LaAg2BiO2Se2 [P4mm]
functional: r²SCAN
strongest infrared line: 247 cm-1
strongest infrared line's intensity: 3275 km/mol
total infrared intensity: 6710 km/mol
highest polar longitudinal frequency: 499 cm-1

Ti6Al2C [Fm-3m]
functional: r²SCAN
rms displacement along one axis at 298 K (Ti): 0.083 Å
rms displacement along one axis at 298 K (Al): 0.081 Å
rms displacement along one axis at 298 K (C): 0.080 Å

Ba2Mn(PO4)2 [P2_1/c]
functional: r²SCAN+U
rms displacement at 298 K (P, a): 0.092 Å
rms displacement at 298 K (P, b): 0.094 Å
rms displacement at 298 K (P, c): 0.085 Å
rms displacement at 298 K (O, a): 0.131 Å
rms displacement at 298 K (O, b): 0.131 Å
rms displacement at 298 K (O, c): 0.126 Å

thorium oxysulfide [P4/nmm], electrons as charge carriers
functional: r²SCAN with spin–orbit coupling
Seebeck coefficient at 300 K (doping 1e+18 per cm³): -414 μV/K
Seebeck coefficient at 300 K (doping 1e+19 per cm³): -222 μV/K
Seebeck coefficient at 300 K (doping 1e+20 per cm³): -73 μV/K

C8H10K2N2Zn [C2/c], electrons
functional: r²SCAN with spin–orbit coupling
remark: The electrons are so heavy that they may hop rather than move in bands, which the calculation assumes
Seebeck coefficient at 600 K (doping 1e+18 per cm³): -743 μV/K
Seebeck coefficient at 600 K (doping 1e+19 per cm³): -545 μV/K
Seebeck coefficient at 600 K (doping 1e+20 per cm³): -346 μV/K
Seebeck coefficient at 600 K (doping 1e+21 per cm³): -147 μV/K

ordered ZnSn0.5Si0.5As2 [I-4]
functional: r²SCAN
rms displacement at 298 K (As, c): 0.089 Å
rms displacement at 298 K (As, perpendicular to c): 0.089 Å

ordered Mg0.5Cd0.5Se [P-4m2]
functional: r²SCAN and r²SCAN+rVV10
remark: signs depend on the cell's orientation
electrons' part of the Pockels coefficient (r51): 1.80 pm/V
electrons' part of the Pockels coefficient (r13): 1.78 pm/V

In2SnO5 [Pnma], 300 K
functional: r²SCAN
lattice thermal conductivity within one 100 nm grain (a): 2.0 W/(m K)
lattice thermal conductivity within one 100 nm grain (b): 1.8 W/(m K)
lattice thermal conductivity within one 100 nm grain (c): 1.5 W/(m K)

Li2Ba2US5 [C2/m], 300 K
functional: r²SCAN
median free path (heat carriers): 34 nm
median speed (heat carriers): 2.0 km/s
median lifetime (heat carriers): 16 ps

CuAsS2 [Pnma]
functional: r²SCAN with spin–orbit coupling
remark: The undoped crystal's own electrons and holes change the coefficient by 10 μV/K or more up to 10¹⁹ per cm³ at 600 K and up to 10²⁰ at 900 K, and the second set's often at heavier doping and lower temperature too. Those values, of which some even have their sign reversed, hang on the gap, and on giving electrons and holes the same relaxation time. r2SCAN usually makes a gap too narrow. HSE06 gives these bands a gap of 1.15 eV
undoped carriers of each sign (300 K): 6.6e+15 per cm³
undoped carriers of each sign (600 K): 2e+18 per cm³
undoped carriers of each sign (900 K): 1.8e+19 per cm³

CoPt8 [I4/mmm]
functional: PBEsol
resistivity at 300 K (a): 10 μΩ cm
resistivity at 300 K (c): 9.4 μΩ cm

Sb2TeS2 [R3m]
functional: r²SCAN with spin–orbit coupling
remark: The undoped crystal's own electrons and holes change the coefficient by 10 μV/K or more up to 10¹⁸ per cm³ at 600 K and up to 10¹⁹ at 900 K, and the second set's often at heavier doping and lower temperature too. Those values hang on the gap, and on giving electrons and holes the same relaxation time. r2SCAN usually makes a gap too narrow. HSE06 gives these bands a gap of 0.70 eV
undoped conductivity over relaxation time (300 K): 0.00016 ×10¹⁸ per Ω m s
undoped conductivity over relaxation time (600 K): 0.058 ×10¹⁸ per Ω m s
undoped conductivity over relaxation time (900 K): 0.55 ×10¹⁸ per Ω m s